crystal; space group; case; functional; remark; result
HfCp2Me2 adsorbed on bare RuO2(110); -; coverage 0.85 per nm², intact; r2SCAN+rVV10; "the slab's magnetism is unchecked; the slab's magnetism is probably much exaggerated; at best metastable, as a reacted form is lower in r2SCAN+rVV10"; "net Bader charge on the adsorbate 0.34 e; work function change on adsorption -1.52 eV; magnitude of the adsorbate's Hirshfeld spin moment 0.00 μB"
gas-phase reaction MoF5 + NH3 → MoF4(NH2) + HF; -; -; transition-state theory on r2SCAN-D4//PBE0-D3(BJ); "not checked against measurements; the reactants first form a complex; the barrier from the reactants' complex may be much higher"; "log10 of the rate per molecule in s⁻¹ under 100 Pa of the co-reactant (200 °C) 2.4; log10 of the rate per molecule in s⁻¹ under 100 Pa of the co-reactant (300 °C) 2.4; log10 of the rate per molecule in s⁻¹ under 100 Pa of the co-reactant (400 °C) 2.3"
zinc-blende InSb; -; P_i defect; r2SCAN+rVV10; -; distance from the P atom to its nearest neighbour, In (charge +1) 2.47 Å
the gas-phase dissociation SnH3(NH2) → SnH2(NH2) + H; -; -; ωB97M-V//ωB97X-D3(BJ); not checked against measurements; bond dissociation energy at 0 K 3.08 eV
first intermediate in the aqueous cleavage of the Si-O bond of Si(C3H7)(OH)2-OSiH3 (a cluster model of a low-k film or a silane's monolayer) by HF with H3O⁺; -; "3 further explicit waters, etchant at 1 mol/L, its parts already together, associative path; at this point: adduct"; B3LYP-D4/C-PCM; -; "Si-O distance (bond to the leaving group) 1.653 Å; Si-F distance (new bond) 1.709 Å; angle between the new bond and the bond to the leaving group 94 degrees"
SiCl2I2(a) → SiCl2I(a) + I(a) on NiSi(111)-Ni/Si; -; -; rev-vdW-DF2; this method missed its lab check; "activation barrier from the adsorbed reactant 0.09 eV; energy of the transition state relative to the gas-phase reactant -0.58 eV"
an isolated pair of neutral P and Fe atoms; -; lowest electronic state found, relative to the separate atoms; scalar-relativistic MP2; not checked against measurements; "interaction energy (0.5 Å apart) 783.5 eV; interaction energy (0.6 Å apart) 454.1 eV; interaction energy (0.7 Å apart) 270.9 eV; interaction energy (0.8 Å apart) 156.8 eV; interaction energy (0.9 Å apart) 90.67 eV; interaction energy (1 Å apart) 52.05 eV"
Mo(110) surface carrying 4.8 adsorbed fluorine atoms per nm², with no termination before adsorption; -; removal of one surface atom as MoF4(g), 0.84 nm² cell; RPBE//r2SCAN+rVV10; "not checked against measurements; an upper bound"; removal energy (at the easiest site found, with any ligands taken from the surface) 5.33 eV
hexagonal CuHf5Sb3; #193; r2SCAN structure; HSE06 + Boltzmann transport with a constant mean free path; "the same calculation in r2SCAN missed its lab check; so anisotropic that a polycrystal's value can lie far from the mean"; "apparent carrier density from the size of the mean Hall coefficient at 295 K 1.35 ×10²² cm⁻³; Hall mobility at 295 K per nm of mean free path 2.08 cm²/(V s)"
one copper atom incorporated on the cobalt sublattice of CoSi2 at 3.8 Å below the silicon-terminated (111) face; -; -; rev-vdW-DF2; "this method missed its lab check on pure metals; the thin clean slab is slightly more stable with its upper planes slid"; substitution energy (Cu taken from solid Cu, Co returned to ferromagnetic solid Co) 1.39 eV
reaction MoHCp2* → MoCp2* + H* on Mo/N-terminated β-Mo2N(001); -; -; rev-vdW-DF2; this method missed its lab check; activation barrier from the adsorbed reactant 0.30 eV
W(110) (clean) vs. a-HfO2 (6.7 OH nm⁻²); -; "initial uptake of tetrakis(dimethylamido)hafnium after the inhibitor N,N-dimethylaniline (100 Pa; a layer with a one-molecule gap in each cell wherever it stays), precursor at 10 Pa"; transition-state theory on r2SCAN+rVV10 (no better than guessing on published processes); "this method missed its lab check on sticking probabilities; first steps on ideal surfaces, not a film's selectivity; one patch of a glass that a learned potential made; this approach missed its lab check on selectivity; uptake on W(110) is rough"; "log10 of the uptake rate on W(110) over that on HfO2 (150 °C) -0.1; log10 of the uptake rate on W(110) over that on HfO2 (250 °C) -1.6; log10 of the uptake rate on W(110) over that on HfO2 (350 °C) -3.0"
InGaZnO4 (amorphous); -; "Ga atom (bonded to 4 O; 3.27 Å from the defect) at an O vacancy holding two H (charge 0; as two H on metals; the missing O was bonded to 1 In, 1 Ga and 1 Zn; nearest metals Ga at 1.8 Å, Zn at 2.2 Å, In at 2.3 Å, Zn at 2.8 Å and Ga at 3.6 Å)"; r²SCAN; "not checked against measurements; a learned potential made the glass; includes a lasting rearrangement of the glass; with the core hole its sign may differ"; "initial-state Ga 1s binding-energy shift (relative to its element's mean in the defect-free film) -0.36 eV; initial-state Ga 1s binding-energy shift (relative to the same atom without the defect) -0.10 eV"
the gas-phase dissociative electron attachment e⁻ + AlMe2(nPr) → AlMe2 + nPr⁻; -; -; r2SCAN-D4//ωB97X-D3(BJ); not checked against measurements; thermochemical threshold energy at 0 K 3.23 eV
polar orthorhombic (Pca21) ZrO2 with Sr on 6.25% of the cation sites and compensating vacancies on 3.12% of the O sites, with the dopants filling adjacent cation planes in turn, normal to the polar phase's c axis; -; stress-free, Zr30Sr2O62 cell; HSE; not checked against measurements; calculated band gap (counting any defect levels) 5.2 eV
ferroelectric LiNbO3; R3c; Si on O's site, with the pure elements as reservoirs; HSE; "an unsure finite-size correction; not checked against measurements"; "formation energy with Fermi level in mid gap -1.97 eV; most stable charge with Fermi level in mid gap 6 e; formation energy with Fermi level at valence band top (charge +6) -17.66 eV"
gaseous Al2Me6; -; name: trimethylaluminium dimer; ωB97M-V without VV10//ωB97X-D3(BJ); not checked against measurements; mean static electronic polarizability 19.0 Å³
amorphous mixed oxide of indium, gallium and zinc in the atomic proportions 1:3:2; -; "Zn atom (bonded to 5 O; 3.99 Å from the defect) at an O vacancy holding two H (charge +2; as one H on metal and a hydroxyl; the missing O was bonded to 2 In, 1 Ga and 1 Zn; nearest metals Ga at 1.7 Å, In at 2.2 Å, Zn at 2.6 Å, In at 2.7 Å and Ga at 3.7 Å)"; LAK on r2SCAN geometries; "such values missed their lab check; a learned potential made the glass"; quadrupole coupling C_Q of ⁶⁷Zn 16.0 MHz
(110)-oriented silicon terminated with one hydrogen per topmost surface atom; -; reaction Si-H* + AsH3 → Si-AsH2* + H2, 1.25 nm² cell, gas at 10 Pa; transition-state theory on rev-vdW-DF2//r2SCAN+rVV10; not checked against measurements; log10 of the rate constant of desorption of the gaseous product in s⁻¹ (250 °C) 12.0
amorphous phase of Si2N2O; -; reaction Si-O + HF → Si-F + H-O of one molecule with one Si-O bond, at one 1.61 Å bond picked as typical, with the attacked Si bonded to 3 O and 1 N, and the leaving O to 2 Si at an angle of 122° to the bond; rev-vdW-DF2 on r2SCAN+rVV10 geometries; "the same calculation in r2SCAN+rVV10 missed its lab check on reaction energies; a learned potential made the glass; the attacked bond doesn't fully break"; reaction energy (from the free gas and the empty glass, negative if favourable) 0.82 eV
bare Ru(0001); -; one impact of a neutral 25 eV Ar atom, incident along the normal, aimed at a point 0.1 Å from the middle of the widest gap between the top atoms, on a line that passes 1.46 Å from Ru at the top and 1.58 Å from Ru at the top, slab at 0 K, depths below the host's highest atom, negative above it; r2SCAN molecular dynamics; one trajectory, not a mean; "kinetic energy of the slab (at 1.2 fs) 0.00 eV; kinetic energy of the slab (at 7.1 fs) 0.00 eV; kinetic energy of the slab (at 13 fs) 0.00 eV; kinetic energy of the slab (at 19 fs) 0.01 eV; kinetic energy of the slab (at 25.4 fs) 0.11 eV; kinetic energy of the slab (at 31.5 fs) 1.37 eV"
breaking of the Hf-O bond by HF(aq) in hafnium silicate modeled as the cluster Hf(OH)3-OSi(OH)3; -; 3 further explicit waters, etchant at 1 mol/L, a path on which the metal first binds the new group; ωB97M-V/C-PCM//B3LYP-D4; "this method missed its lab check; includes the metal's uptake of water; the metal may hold too few waters; forms with a further bridge, which can be much lower, were left out"; Gibbs energy of the product complex relative to the separated reactants (25 °C) -89.9 kJ/mol
crystalline InGaZnO4 (R3m) at a substitutional Ta doping level of 1.4×10²¹/cm³ (Ga-site fraction 11.1%); -; crystal with Ga and Zn in separate layers, periodic array of neutral dopants, at the undoped r2SCAN lattice, no spin-orbit coupling; r²SCAN; the same calculation in HSE06 missed its lab check; calculated change in the band gap on doping (between the host-like band edges) 0.075 eV
CH2CHCH(a) → CHCHCH(a) + H(a) on the Si-terminated (111) face of NiSi2; -; -; rev-vdW-DF2; this method missed its lab check; activation barrier from the adsorbed reactant 1.17 eV
4H-SiC; -; H_i defect, 4H polytype, charge +1, Cs symmetry, local vibrational mode: the 3rd highest of 3, mostly of atoms other than the defect's H, in a phonon gap; RPBE at r2SCAN's lattice; its lab check passed, but had no case like this; harmonic wavenumber 664 cm-1
bare rutile SnO2(110); -; reaction Sn* + 4 CH3OH(g) → Sn vacancy holding 4 H + Sn(OCH3)4(g) at a top Sn atom (originally bonded to 5 O), 1.29 nm² cell; ωB97M-V//r2SCAN+rVV10; "r2SCAN+rVV10 missed its lab check on which materials etch; sensitive to the slab's thickness"; overall reaction energy per atom removed -0.36 eV
one Sc atom on free-standing monolayer 1H-WSe2 with two Se vacancies, one in each face and as close as they can be; -; -; r2SCAN+rVV10; this method missed its lab check; "binding energy (at its deepest site, against the free atom, positive if bound) 4.28 eV; energy relative to the free atom (at the transition state for passing through) -1.57 eV; energy relative to bulk Sc (at its deepest site) -0.08 eV; energy relative to bulk Sc (at the transition state for passing through) 2.62 eV; energy relative to an adatom on the pristine sheet (at its deepest site) -2.70 eV; energy relative to an adatom on the pristine sheet (at the transition state for passing through) 0.00 eV"
GeAsSe; Pnna; interstitial N; G0W0 from r2SCAN + r2SCAN+rVV10 relaxation energies; "a lower state may be missing; not converged with the cell's size; not checked against measurements"; "transition level above valence band (+1/0) 0.78 eV; transition level above valence band (0/-1) 1.62 eV"
zinc-blende InP; #216; Ga_P defect, net spin 2 μB at charge +2 and 3 μB at charge +1; r²SCAN; "one charge is never the lowest (negative U); the same atoms are lower as another defect; the spin is unsure; one charge would lose its carrier to a band; from an extrapolated curve; such values missed their lab check"; "relaxation energy (charge +2, from the geometry of charge +1) 0.09 eV; Huang Rhys factor (charge +2, from the geometry of charge +1) 8.7"
breaking of the Si-Ge bond in a cluster model of SiGe, Si(GeH3)3-GeH3, on reaction with OH⁻ in the aqueous phase; -; 3 further explicit waters, etchant at 1 mol/L, associative path; ωB97M-V/SMD//B3LYP-D4; "this method missed its lab check; the change with temperature is unreliable; ωB97M-V's barriers for Ge and SiGe are far above those from measured etch rates"; "Gibbs energy barrier at 80 °C (largest rise from the reactants or any minimum reached first) 66.4 kJ/mol; log10 of the Eyring rate per bond in s⁻¹ (80 °C, 1 mol/L of etchant) 3.0"
reaction SiBr* + H* → HBr* + Si* on Si-terminated hexagonal MoSi2(10-11); -; -; harmonic transition-state theory on r2SCAN+rVV10//rev-vdW-DF2; the same calculation in rev-vdW-DF2 missed its lab check on barriers; "log10 of the forward rate constant in s⁻¹ (200 °C, per site at unit coverages) -7.9; log10 of the forward rate constant in s⁻¹ (300 °C, per site at unit coverages) -4.2; log10 of the forward rate constant in s⁻¹ (400 °C, per site at unit coverages) -1.7; log10 of the backward rate constant in s⁻¹ (300 °C, per site at unit coverages) 7.5"
gaseous InH2(PH3); -; name: dihydrido(phosphine)indium; PBE0-D3(BJ)//ωB97X-D3(BJ); not checked against measurements; "vertical ionization energy 6.67 eV; adiabatic ionization energy 5.84 eV; vertical electron affinity 0.64 eV; adiabatic electron affinity 1.16 eV; anion vertical detachment energy 1.63 eV"